amorphous indium gallium zinc oxide with an atomic ratio of In:Ga:Zn = 1:3:2, O atom (of a hydroxyl; neighbours Ga at 1.90 Å (which has 4 O), Zn at 2.00 Å (4 O); H at 0.975 Å; 0.97 Å from the defect) at an O vacancy holding two H (charge +2; as one H on metal and a hydroxyl; the missing O was bonded to 2 Ga and 1 Zn; nearest metals Ga at 1.9 Å, Ga at 2.0 Å, Zn at 2.9 Å, Ga at 3.3 Å and Ga at 3.3 Å) | r²SCAN (remark: not checked against measurements; a learned potential made the glass; without the cell's charged background, about 0.2 eV higher per unit of positive charge; with the core hole its sign may differ) | initial-state O 1s core-level shift (CLS) from the mean O binding energy in the defect-free film: 1.21 eV | O 1s BE shift (initial state only, same atom, defective minus pristine): 2.02 eV
amorphous In-Ga-Zn oxide (In:Ga:Zn = 3:1:2), O atom (of a hydroxyl; neighbours In at 2.21 Å (which has 5 O), In at 2.26 Å (6 O), In at 2.37 Å (6 O); H at 0.966 Å; 0.97 Å from the defect) at interstitial H (charge +1; as a hydroxyl; nearest metals Ga at 2.7 Å, In at 2.8 Å, In at 2.8 Å, In at 2.8 Å and Zn at 2.9 Å) | r²SCAN (remark: not checked against measurements; a learned potential made the glass; includes a lasting rearrangement of the glass; without the cell's charged background, about 0.2 eV higher per unit of positive charge; with the core hole its sign may differ) | initial-state O 1s core-level shift (CLS) from the mean O binding energy in the defect-free film: 1.29 eV | O 1s BE shift (initial state only, same atom, defective minus pristine): 0.68 eV
amorphous In-Ga-Zn oxide (In:Ga:Zn = 2:3:1), O atom (bonded to 1 In and 2 Ga; 2.95 Å from the defect) at interstitial H (charge -1; as a hydroxyl; nearest metals Zn at 2.5 Å, Ga at 2.6 Å, In at 2.8 Å, In at 2.9 Å and In at 3.0 Å) | r²SCAN (remark: not checked against measurements; a learned potential made the glass; metals trap two of the electrons, and in HSE06 such forms are almost never as stable as charge +1; includes a lasting rearrangement of the glass; without the cell's charged background, about 0.2 eV higher per unit of positive charge; with the core hole its sign may differ) | initial-state O 1s core-level shift (CLS) from the mean O binding energy in the defect-free film: -0.10 eV | O 1s BE shift (initial state only, same atom, defective minus pristine): -0.16 eV
amorphous indium gallium zinc oxide with an atomic ratio of In:Ga:Zn = 2:1:1, O atom (bonded to 2 In and 1 Zn; 3.06 Å from the defect) at an O vacancy holding one H (charge -1; as H on metal; the missing O was bonded to 3 In and 1 Zn; nearest metals Ga at 1.6 Å, In at 1.7 Å, In at 2.4 Å, Zn at 3.0 Å and In at 3.6 Å) | r²SCAN (remark: not checked against measurements; a learned potential made the glass; metals trap two of the electrons, and in HSE06 such forms are almost never as stable as charge +1; without the cell's charged background, about 0.2 eV higher per unit of positive charge; with the core hole its sign may differ) | initial-state O 1s core-level shift (CLS) from the mean O binding energy in the defect-free film: -0.91 eV | O 1s BE shift (initial state only, same atom, defective minus pristine): -0.57 eV
amorphous indium gallium zinc oxide with an atomic ratio of In:Ga:Zn = 1:1:2, O atom (bonded to 1 In, 1 Ga and 1 Zn; 2.76 Å from the defect) at interstitial H (charge +1; as a hydroxyl; nearest metals Zn at 2.5 Å, Zn at 2.6 Å, In at 2.7 Å, In at 2.8 Å and Ga at 2.9 Å) | r²SCAN (remark: not checked against measurements; a learned potential made the glass; includes a lasting rearrangement of the glass; without the cell's charged background, about 0.2 eV higher per unit of positive charge; with the core hole its sign may differ) | initial-state O 1s core-level shift (CLS) from the mean O binding energy in the defect-free film: 0.40 eV | O 1s BE shift (initial state only, same atom, defective minus pristine): 0.04 eV
non-crystalline In-Zn oxide of metal composition In:Zn = 1:1, O atom (bonded to 4 Zn; 2.95 Å from the defect) at interstitial H (charge -1; as H on metal; nearest metals Zn at 1.7 Å, In at 1.8 Å, In at 3.1 Å, Zn at 3.1 Å and In at 3.3 Å) | r²SCAN (remark: not checked against measurements; a learned potential made the glass; usually not the lowest form at this charge; includes a lasting rearrangement of the glass; without the cell's charged background, about 0.2 eV higher per unit of positive charge; with the core hole its sign may differ) | initial-state O 1s core-level shift (CLS) from the mean O binding energy in the defect-free film: 0.34 eV | O 1s BE shift (initial state only, same atom, defective minus pristine): -0.04 eV
amorphous In-Ga-Zn oxide (In:Ga:Zn = 4:1:1), O atom (bonded to 3 In and 1 Zn; 2.62 Å from the defect) at an O vacancy holding one H (charge -1; as H on metal; the missing O was bonded to 3 In and 1 Zn; nearest metals Zn at 1.6 Å, In at 2.1 Å, In at 2.2 Å, In at 3.6 Å and In at 3.7 Å) | r²SCAN (remark: not checked against measurements; a learned potential made the glass; it may ionize in a larger cell; metals trap two of the electrons, and in HSE06 such forms are almost never as stable as charge +1; includes a lasting rearrangement of the glass; without the cell's charged background, about 0.2 eV higher per unit of positive charge; with the core hole its sign may differ) | initial-state O 1s core-level shift (CLS) from the mean O binding energy in the defect-free film: 0.21 eV | O 1s BE shift (initial state only, same atom, defective minus pristine): 0.37 eV
amorphous indium gallium zinc oxide with an atomic ratio of In:Ga:Zn = 1:1:4, O atom (neighbours Zn at 1.93 Å (which has 4 O), Zn at 1.95 Å (4 O), Zn at 1.99 Å (4 O), Zn at 2.03 Å (3 O); 2.96 Å from the defect) at an O vacancy (charge 0; the missing O was bonded to 1 In, 1 Ga and 1 Zn; nearest metals In at 1.1 Å, Zn at 1.8 Å, Ga at 2.9 Å, Zn at 3.1 Å and Zn at 3.3 Å) | r²SCAN (remark: not checked against measurements; a learned potential made the glass; with the core hole its sign may differ) | initial-state O 1s core-level shift (CLS) from the mean O binding energy in the defect-free film: 0.26 eV | O 1s BE shift (initial state only, same atom, defective minus pristine): -0.17 eV
amorphous indium gallium zinc oxide with an atomic ratio of In:Ga:Zn = 3:1:1, O atom (bonded to 4 In; 3.88 Å from the defect) at interstitial H (charge -1; as a hydroxyl; nearest metals Zn at 2.5 Å, Ga at 2.5 Å, Zn at 2.5 Å, In at 2.6 Å and In at 2.8 Å) | r²SCAN (remark: not checked against measurements; a learned potential made the glass; it may ionize in a larger cell; metals trap two of the electrons, and in HSE06 such forms are almost never as stable as charge +1; includes a lasting rearrangement of the glass; without the cell's charged background, about 0.2 eV higher per unit of positive charge; with the core hole its sign may differ) | initial-state O 1s core-level shift (CLS) from the mean O binding energy in the defect-free film: 0.29 eV | O 1s BE shift (initial state only, same atom, defective minus pristine): -0.10 eV
non-crystalline Ga-Zn oxide of metal composition Ga:Zn = 1:2, O atom (bonded to 2 Ga and 1 Zn; 3.25 Å from the defect) at an O vacancy holding one H (charge -1; as H on metal; the missing O was bonded to 4 Zn; nearest metals Zn at 1.6 Å, Zn at 1.8 Å, Zn at 1.9 Å, Zn at 2.1 Å and Zn at 2.9 Å) | r²SCAN (remark: not checked against measurements; a learned potential made the glass; it may ionize in a larger cell; metals trap two of the electrons, and in HSE06 such forms are almost never as stable as charge +1; without the cell's charged background, about 0.2 eV higher per unit of positive charge; with the core hole its sign may differ) | initial-state O 1s core-level shift (CLS) from the mean O binding energy in the defect-free film: -0.14 eV | O 1s BE shift (initial state only, same atom, defective minus pristine): 0.21 eV
non-crystalline In-Zn oxide of metal composition In:Zn = 1:5, O atom (bonded to 1 In and 3 Zn; 3.68 Å from the defect) at an O vacancy (charge +2; the missing O was bonded to 4 Zn; nearest metals Zn at 1.7 Å, Zn at 2.1 Å, Zn at 2.9 Å, Zn at 2.9 Å and Zn at 3.0 Å) | r²SCAN (remark: not checked against measurements; a learned potential made the glass; without the cell's charged background, about 0.2 eV higher per unit of positive charge; with the core hole its sign may differ) | initial-state O 1s core-level shift (CLS) from the mean O binding energy in the defect-free film: 0.05 eV | O 1s BE shift (initial state only, same atom, defective minus pristine): -0.19 eV
InGaZnO4 in the amorphous phase, O atom (bonded to 1 In, 1 Ga and 1 Zn; to 1 Ga and 2 Zn without the defect; 3.00 Å from the defect) at an O vacancy holding one H (charge +1; as H on metal; the missing O was bonded to 1 Ga and 2 Zn; nearest metals Zn at 1.9 Å, Zn at 2.1 Å, Ga at 2.1 Å, Zn at 2.8 Å and In at 3.3 Å) | r²SCAN (remark: not checked against measurements; a learned potential made the glass; includes a lasting rearrangement of the glass; without the cell's charged background, about 0.2 eV higher per unit of positive charge; with the core hole its sign may differ) | initial-state O 1s core-level shift (CLS) from the mean O binding energy in the defect-free film: -0.42 eV | O 1s BE shift (initial state only, same atom, defective minus pristine): -0.01 eV